Computed values

freestanding Hf0.5Zr0.5O2 membrane with (211) faces and 5 cation layers, derived from the antipolar orthorhombic Pbca polymorph, alternating Hf/Zr planes, NH replacing O at a coverage of 4 per 90 Å² per side, indexed to a 10.0 × 5.2 × 5.1 Å cell | r2SCAN+rVV10 (remark: not checked against measurements; sensitive to the arrangement of H; the k-mesh can miss a band edge) | electron affinity Eea of the termination with the higher vacuum energy, using the bulk conduction band edge: 2.11 eV | χ (bulk CBM, lower-E_vac side): 2.07 eV
a free-standing (101) film of 8 cation layers cut from polar orthorhombic (Pca21) HfO2, polar axis c, at -1.5% biaxial strain, bare | HSE06 on r2SCAN+rVV10 geometries (remark: not checked against measurements; it may have no barrier to the lower form; only metastable; the k-mesh can miss a band edge) | electron affinity from the bulk CBM at the positive polar surface: -0.08 eV | electron affinity (EA) based on the bulk conduction band edge, on the face with negative polarisation charge: 2.94 eV
a free-standing (010) film of 6 cation layers cut from non-polar orthorhombic (Pbcn) ZrO2, indexed on a 5.0 × 5.6 × 5.2 Å cell, bare | one-shot HSE06 on r2SCAN+rVV10 orbitals and geometries (remark: not checked against measurements; the Pbcn crystal isn't quite a minimum; it may have no barrier to the lower form; only metastable; the k-mesh can miss a band edge) | electron affinity E_vac − EC (bulk EC, avg. of both faces): -0.42 eV
unsupported (100) thin film of β-phase (C2/m) Ga2O3 with a thickness of 6 cation layers, indexed with a = 12.2 Å, b = 3.0 Å, c = 5.8 Å, (2×1) slab, each surface with 5 adsorbed H2O per 35 Å² | r2SCAN+rVV10 (remark: not checked against measurements; some molecules are loosely bound and turn easily; sensitive to the arrangement of H; the k-mesh can miss a band edge) | electron affinity Eea of the termination with the higher vacuum energy, using the bulk conduction band edge: 2.81 eV | χ (bulk CBM, lower-E_vac side): 2.76 eV
free-standing fluorite (Fm-3m) CeO2(110) slab with 8 cation layers, surface substitution 3 O → 2 N, coverage 1 per 42 Å² on each side | one-shot HSE06 on r2SCAN+rVV10 orbitals and geometries (remark: not checked against measurements; one-shot gaps come out too wide in this compound; the k-mesh can miss a band edge) | electron affinity averaged over both surfaces: 0.93 eV | calculated band gap Eg (counting any surface states): 3.74 eV
unsupported (110) slab of rutile SnO2 (space group P42/mnm) containing 4 cation layers, cell: 2×1, cell area: 43 Å², NH3 uptake: 2 per face per cell | one-shot HSE06 on r2SCAN+rVV10 orbitals and geometries (remark: not checked against measurements; sensitive to the arrangement of H; the k-mesh can miss a band edge) | electron affinity E_vac − EC (bulk EC, avg. of both faces): 3.60 eV
isolated (01-11)-oriented La2O3 film with 6 cation layers, taken from the hexagonal P-3m1 structure, indexed with a = 3.9 Å, b = 3.9 Å, c = 6.1 Å, (2×1) slab, each surface with 8 adsorbed H2O per 55 Å² | r2SCAN+rVV10 (remark: not checked against measurements; some molecules are loosely bound and turn easily; sensitive to the arrangement of H; the k-mesh can miss a band edge) | electron affinity E_vac − EC (bulk EC, avg. of both faces): 0.92 eV
unsupported (110) slab of rutile TiO2 (space group P42/mnm) containing 6 cation layers, 2×1 cell, bare, 1 Ce_Ti per 38 Å² cell, dopants in the middle layers | one-shot HSE06 on r2SCAN+rVV10 orbitals and geometries (remark: not checked against measurements; one-shot gaps come out too wide in this compound; the k-mesh can miss a band edge) | electron affinity χ on the side with the higher vacuum level: 4.66 eV | lower-vacuum-level-side electron affinity: 4.23 eV | calculated band gap Eg (counting any surface states): 3.80 eV
unsupported (110) slab of rutile TiO2 (space group P42/mnm) containing 6 cation layers, 2×1 cell, bare, 1 Be on Ti sites and 1 O vacancy per 38 Å² cell, dopants in the middle layers | one-shot HSE06 on r2SCAN+rVV10 orbitals and geometries (remark: not checked against measurements; one-shot gaps come out too wide in this compound; the k-mesh can miss a band edge) | electron affinity χ on the side with the higher vacuum level: 4.46 eV | lower-vacuum-level-side electron affinity: 4.36 eV | calculated band gap Eg (counting any surface states): 4.03 eV